Simulation summary

H-terminated Si₀.₅Ge₀.₅(100)-(2×1) with one H per dimer atom, etch step (*Ge)(*Si)(*SiH)GeF + HF(g) → (*Si)(*SiH)GeF2 + *GeH (HF breaking the Ge-Ge back bond), Ge site, starting neighbours F 1.77 Å, Si 2.40 Å, Si 2.47 Å, Ge 2.44 Å, the 2.44 Å bond breaks, 1.22 nm² surface cell
functional: rev-vdW-DF2//r²SCAN+rVV10
remark: not checked against measurements; one random arrangement of the alloy
adsorption energy before reaction (negative if bound): -0.51 eV
reaction energy (from the separated reactants to the product): 0.19 eV

the aqueous equilibrium [ZnBr(H2O)5]⁺ + Br⁻ ⇌ [ZnBr2(H2O)2] + 3 H2O
functional: ωB97M-V/SMD//B3LYP-D4 with 12 explicit outer waters
remark: this method missed its lab check; the method's mean absolute error on like measurements is 2.5 log units; a structure keeps a stray imaginary mode
log10 of the binding constant at 25 °C: 0.8
standard Gibbs energy of reaction at 25 °C: -4.5 kJ/mol

amorphous ternary oxide containing indium and zinc in a mole ratio of 1 to 2, O atom (neighbours Zn at 1.93 Å (which has 4 O), Zn at 2.05 Å (4 O), Zn at 2.05 Å (4 O), Zn at 2.10 Å (5 O)), no defects, quench no. 3, restructured to lower energy, spectral broadening 1 eV, energy calibration based on the experimental peak position of ZnO
functional: r²SCAN with a full core hole
remark: not checked against measurements; a learned potential made the glass
peak cross-section of the O K-edge absorption (1st of 2 peaks): 0.95 Mb
peak cross-section of the O K-edge absorption (2nd of 2 peaks): 0.56 Mb

H₃PO₄ attack on cluster-modeled low-k organosilicate (Si(CH₃)(OH)₂-OSiH₃) in water with Si-O bond rupture, 1 extra explicit H2O, 1 M etchant, associative mechanism
functional: LC-ωPBE-D3(BJ)/SMD//B3LYP-D4
remark: this method missed its lab check
Gibbs energy of the reactant complex relative to the separated reactants (25 °C): 12.8 kJ/mol
Gibbs energy of the first transition state relative to the separated reactants (Si-O forms and H transfer, 25 °C): 91.4 kJ/mol
Gibbs energy of the intermediate relative to the separated reactants (adduct, 25 °C): 60.1 kJ/mol
Gibbs energy of the second transition state relative to the separated reactants (Si-O breaks, 25 °C): 63.7 kJ/mol
Gibbs energy of the product complex relative to the separated reactants (25 °C): 17.3 kJ/mol

hexagonal GeO₂, germanium-site vanadium
functional: DFT-HSE06
distance from the V atom to its nearest neighbour, O (charge +1): 1.69 Å
displacement of the V atom from the lattice site (charge +1): 0.00 Å
distance from the V atom to its nearest neighbour, O (charge 0): 1.77 Å
displacement of the V atom from the lattice site (charge 0): 0.02 Å
distance from the V atom to its nearest neighbour, O (charge -1): 1.87 Å
displacement of the V atom from the lattice site (charge -1): 0.06 Å

Ni (space group Fm-3m), in tension along [211], other stresses relaxed
functional: DFT-r2SCAN
remark: the same calculation in PBEsol missed its lab check; in PBEsol an instability sets in before the peak
ideal tensile strength (first peak of the true stress): 27.2 GPa

CH₂CCH₂/NiAl(100) (Al-terminated)
functional: RPBE//rev-vdW-DF2
remark: the same calculation in rev-vdW-DF2 missed its lab check on binding energies
harmonic free energy of adsorption at 10 Pa (200 °C): -0.70 eV
harmonic free energy of adsorption at 10 Pa (300 °C): -0.43 eV
harmonic free energy of adsorption at 10 Pa (400 °C): -0.17 eV

the reaction Rh(cod)(Cp)* → Rh(cyclo[CCHCHCHCH])(cod)* + H* on Rh(111) precovered with 7.6 CO per nm², 1.57 nm² cell, cod: 1,5-cyclooctadiene
functional: r²SCAN+rVV10//rev-vdW-DF2
remark: the same calculation in rev-vdW-DF2 missed its lab check on clean surfaces' barriers; any barrier to entering the layer is left out; the slab's lower magnetic state isn't used
energy of the transition state relative to the gas-phase reactant: -1.95 eV